r²SCAN predicts that Cd2SiO4 (Pnma) has a modulus of elasticity in shear of 20 GPa and a Young's modulus of elasticity of 54 GPa.
r²SCAN gives Ga2ZrO5 (Cmcm) a modulus of elasticity in shear of 63 GPa and a Young's modulus of elasticity of 167 GPa.
r²SCAN gives TaMo3B2C2 (Amm2) a modulus of elasticity in shear of 214 GPa and a Young's modulus of elasticity of 528 GPa.
GGA-PBEsol gives VCr2AlB4 (Pmmm) a modulus of elasticity in shear of 210 GPa and a Young's modulus of elasticity of 496 GPa.
r2SCAN+U gives Zn2MnPd2O8 (C2/m) a modulus of elasticity in shear of 32 GPa and a Young's modulus of elasticity of 89 GPa.
r²SCAN gives HfNbSn (Cmce) a modulus of elasticity in shear of 45 GPa and a Young's modulus of elasticity of 122 GPa.
r²SCAN gives Ag3CdIn (P21/m) a modulus of elasticity in shear of 26 GPa and a Young's modulus of elasticity of 71 GPa.
r²SCAN predicts that BaMg4Si3 (P4/mmm) has a modulus of elasticity in shear of 48 GPa and a Young's modulus of elasticity of 112 GPa.
r²SCAN gives La4Pb3 (I-43d) a modulus of elasticity in shear of 27 GPa and a Young's modulus of elasticity of 68 GPa.
r²SCAN predicts that CaW5B18 (P3m1) has a modulus of elasticity in shear of 191 GPa and a Young's modulus of elasticity of 440 GPa.
r²SCAN predicts that Zr4Ru2In5 (P2/m) has a modulus of elasticity in shear of 51 GPa and a Young's modulus of elasticity of 131 GPa.
r²SCAN predicts that Sc4CoAs (Pnma) has a modulus of elasticity in shear of 38 GPa and a Young's modulus of elasticity of 100 GPa.
r²SCAN predicts that PdSi15C16 (Cm) has a modulus of elasticity in shear of 166 GPa and a Young's modulus of elasticity of 398 GPa.
r²SCAN predicts that Gd5Pd2Sb (I4/mcm) has a modulus of elasticity in shear of 15 GPa and a Young's modulus of elasticity of 41 GPa.
r²SCAN predicts that Nb3Al2C (P4132) has a modulus of elasticity in shear of 123 GPa and a Young's modulus of elasticity of 307 GPa.
r²SCAN predicts that KLiCdO2 (C2/m) has a modulus of elasticity in shear of 15 GPa and a Young's modulus of elasticity of 42 GPa.
r²SCAN gives Y2GaSe (Cmcm) a modulus of elasticity in shear of 51 GPa and a Young's modulus of elasticity of 126 GPa.
r²SCAN gives Ti5Sb3 (P63/mcm) a modulus of elasticity in shear of 26 GPa and a Young's modulus of elasticity of 72 GPa.
r²SCAN gives Zr10In3Bi3 (P-62m) a modulus of elasticity in shear of 46 GPa and a Young's modulus of elasticity of 119 GPa.
r²SCAN predicts that Mn4FeGa (Cm) has a modulus of elasticity in shear of 63 GPa and a Young's modulus of elasticity of 154 GPa.
r²SCAN predicts that Fe13Ga3 (Amm2) has a modulus of elasticity in shear of 64 GPa and a Young's modulus of elasticity of 168 GPa.
r²SCAN gives Sc16PtCu32Ga15 (Im-3m) a modulus of elasticity in shear of 44 GPa and a Young's modulus of elasticity of 118 GPa.
r²SCAN gives Nb3Mo3SnSi (R3) a modulus of elasticity in shear of 111 GPa and a Young's modulus of elasticity of 284 GPa.
r²SCAN gives Zr3Ga2 (P4/mbm) a modulus of elasticity in shear of 72 GPa and a Young's modulus of elasticity of 178 GPa.
r2SCAN+rVV10 gives IrSbTe (P213) a modulus of elasticity in shear of 91 GPa and a Young's modulus of elasticity of 224 GPa.
r²SCAN gives KLiMgTe2 (I-4m2) a modulus of elasticity in shear of 8 GPa and a Young's modulus of elasticity of 20 GPa.
r²SCAN predicts that CaGa4O7 (C2/c) has a modulus of elasticity in shear of 37 GPa and a Young's modulus of elasticity of 99 GPa.
r²SCAN predicts that Er2CuGa3 (P3m1) has a modulus of elasticity in shear of 63 GPa and a Young's modulus of elasticity of 152 GPa.
r2SCAN+rVV10 gives Na2NbI6 (R-3) a modulus of elasticity in shear of 6 GPa and a Young's modulus of elasticity of 16 GPa.
r²SCAN gives CaPd2Al3 (P6/mmm) a modulus of elasticity in shear of 54 GPa and a Young's modulus of elasticity of 137 GPa.
r2SCAN+rVV10 gives Ge3TeSe2 (C2/m) a modulus of elasticity in shear of 19 GPa and a Young's modulus of elasticity of 47 GPa.
r2SCAN+rVV10 gives Ba3Cu11 (Immm) a modulus of elasticity in shear of 28 GPa and a Young's modulus of elasticity of 74 GPa.